Computed values

Formula  Symmetry  System  Theory  Result
monoclinic LaYTl2Te3S  Pm  -  LDA  directional harmonic mean hole mass ⟨1/mh*⟩⁻¹ 0.334 m₀
tetragonal BaCd2AuZn  I4mm  -  r2SCAN+rVV10  density of electronic states g(E) within roughly 0.2 eV on either side of the Fermi level 0.588 states/eV per atom
monoclinic ScBiO3  Cc  -  DSH  computed energy band gap 4.4 eV
orthorhombic Cu2GeS3  Imm2  -  MACE-MPA-0 (machine-learned potential)  lowest zone-centre optic mode frequency (negative when imaginary) 71.67 cm^-1
Ru7Ir  Cmm2  -  PBEsol  lowest zone-centre optic mode frequency (negative when imaginary) 135.1 cm^-1; electron-phonon coupling constant λ 0.414; electron mean free path (EMFP) at 300 K 8.237 nm
Zr2PbGeS6Se2  Cm  -0.5% biaxial strain in the (100) plane  rVV10  lowest zone-centre optic mode frequency (negative when imaginary) 25.91 cm^-1
CaSnCl4  C2/m  -  LDA  computed energy band gap 2.8 eV
monoclinic Cd3SbBr3  Pm  -  PBEsol  Debye characteristic temperature from elastic data 108.9 K